DFT (r2SCAN) run on low-density amorphous structure of InGaZnO₄ at 5.24 grams per cubic centimetre, O atom (bonded to 1 In and 2 Ga at 1.86 to 2.17 Å), quenched, defect-free, sample ID 8 (remark: such values missed their lab check; a learned potential made the glass) finished: oxygen-17 quadrupolar coupling C_Q = 5.56 MHz, EFG tensor asymmetry = 0.21